Simulation summary

Calculations on a free-standing (110) film of 8 cation layers cut from polar orthorhombic (Pca21) Hf0.5Zr0.5O2 (polar axis c, Hf and Zr in alternate planes, with 5 H2O taken up on each face per 37 Å² cell) with r²SCAN+rVV10 (remark: not checked against measurements) yield a diagonal component of the surface stress tensor along the 5.06 Å cell edge (tension positive) of -1.01 N/m, an in-plane surface stress normal to the 5.06 Å lattice vector (positive = tensile) of -1.32 N/m and an absolute in-plane shear surface stress parallel to the 5.06 Å cell edge of 0.00 N/m. With r²SCAN+rVV10, we obtain for a free-standing (101) slab of polar orthorhombic (Pca21) ZrO2 with 4 cation layers (polarization along c, 1 F⁻ adsorbed on the positive surface and 1 O replaced by F on the negative surface per 37 Å² cell) (remark: not checked against measurements) a diagonal component of the surface stress tensor along the 5.06 Å cell edge (tension positive) of -0.56 N/m, an in-plane surface stress normal to the 5.06 Å lattice vector (positive = tensile) of 2.65 N/m and an absolute in-plane shear surface stress parallel to the 5.06 Å cell edge of 0.20 N/m.